Calculated properties

compound; space group; system; theory; result; experimental value
NbRu5RhAl5; I-4m2; -; DFT-r2SCAN; bulk modulus K 227 GPa; -
CaIn2Se4; P-42m; -; DFT-PBEsol; volume per atom 32 Å³ per atom; -
tetragonal Ti2Mn2Co2AlGe; P-4m2, no. 115; -; DFT-PBEsol; "density of states within about 0.2 eV of the Fermi energy 1.010 states/eV per atom; spin polarisation near the Fermi level -55.94 %; largest single-site spin moment (m_max) 0.356 μ_B"; -
tetragonal FeGe2; I4/mcm, no. 140; -1.5% uniaxial strain along [001]; DFT-r2SCAN; "density of states within about 0.2 eV of the Fermi energy 0.398 states/eV per atom; spin polarisation near the Fermi level -6.02 %; largest single-site spin moment (m_max) 1.937 μ_B; total energy per atom referenced to zero strain 2.726 meV atom⁻¹; stress along the uniaxial loading direction (positive for tension) -3.933 GPa"; unstrained FeGe2 (I4/mcm): ordered moment = 1 μB (for Fe, 4.2 K, approximate)
trigonal ordered Ga0.5Al1.5NP; P3m1, no. 156; -1.5% biaxial strain in the (11-20) plane; HSE12; calculated min. direct gap 0.301 eV; -
tetragonal CeAu2P2; I4/mmm, no. 139; -; TM; volume per atom 18 Å³ per atom; -
trigonal Mo2CrNbN4; P-3m1, no. 164; -; PBEsol+DMFT; "largest persistent d-electron local moment in the paramagnet 1.299 μ_B; max. instantaneous d moment 2.237 μ_B; quasiparticle mass enhancement factor m*/m_b 1.987"; -
monoclinic MoCuCo; P21/m, no. 11; -; DFT-r2SCAN; calculated E_gap 0.0 eV; -